Simulation summary

formula & space group & system & theory & remark & result & expt. \\
\hline
NbPd & P4/nmm & - & DFT-r2SCAN & - & E$_{form}$ -0.30 eV per atom & - \\
Sn2Pb3S3Se2 & R-3m & - & DFT (LDA) & - & calculated energy band gap 0.00 eV & - \\
Zr$_{5}$Ta & P$\bar{6}$2m & - & DFT-HSE06 & doubtful: the cell is unstable against strain in DFT & arithmetic mean of the Voigt and Reuss shear moduli 30.04 GPa; Hill Young's modulus E$_{H}$ 82.68 GPa; C11 142.5 GPa; C12 108.8 GPa; C13 72.71 GPa; C33 209.3 GPa & - \\
chalcopyrite magnesium silicon nitride & I$\bar{4}$2d & +4.5% [110] uniaxial strain, lateral dimensions fixed & HSE06+BSE & - & index of refraction n at a wavelength of 589 nm accounting for electron-hole attraction 2.163 & - \\
MnFe$_{7}$ & Fm$\bar{3}$m & - & DFT-PBEsol & doubtful & largest atomic spin magnetic moment 2.200 μB & - \\
SrNbNO2 & I4cm & -1% uniaxial strain along [110] & DFT-r2SCAN & - & calculated energy band gap 1.86 eV & unstrained SrNbNO2 (phase not stated): band gap 1.8 eV \\
IrCuSn4 & P4/mmm & - & PET-OMat-S (machine-learned potential) & - & C44 16.60 GPa; ν (Hill average) 0.382; longitudinal sound speed in the polycrystalline material 3.469 km s⁻¹; transverse sound velocity v$_{t}$ of the polycrystalline aggregate 1.515 km s⁻¹; θ$_{D}$^el 181.0 K & - \\
Ir$_{2}$MnAl & P4/mmm & - & DFT-HSE06 & - & volume 13.9 Å³ per atom & - \\
Ti$_{2}$Ni$_{2}$Pd & C2/m & - & DFT-HSE06 & doubtful: it includes the strain energy of another functional's geometry & E$_{form}$ -0.41 eV per atom & - \\
In & I4/mmm & -0.8% uniaxial strain along [110] & DFT-PBEsol & - & bulk resistivity at room temperature 7.3 μΩ cm & unstrained In (face-centered tetragonal, I4/mmm): resistivity 8.4 μΩ cm (273 K) \\
TiNbNi$_{2}$Zn$_{2}$ & P$\bar{3}$m1 & under 10 GPa pressure & DFT-HSE06 & without LO-TO splitting & highest-frequency Γ mode without LO–TO splitting 335 cm-1 & - \\
Sr$_{2}$CuZnO$_{4}$ & P4/mmm & - & PBEsol+DMFT & - & largest paramagnetic-state d-shell local moment at long times 0.536 μB; maximum equal-time d-shell moment 0.882 μB; quasiparticle mass enhancement 3.738 & - \\